Simulation summary

According to r²SCAN, γ-Ba4Ta2O9 (P63/m) (at 8 GPa) has a calculated band gap of 4.66 eV.
At the LDA level, Nb2Mo3 intermetallic (R-3m) shows a volume of 15.8 Å³/atom.
At the GGA-PBEsol level, La3Ag3Sb4 (lanthanum silver antimonide) (I-43d) shows an energy of formation of -0.82 eV/atom.
At the r²SCAN level, IrNiSi4 (iridium nickel silicide) (R-3m) (+1.6% uniaxial strain along [0001]) shows a calculated band gap of 0.00 eV.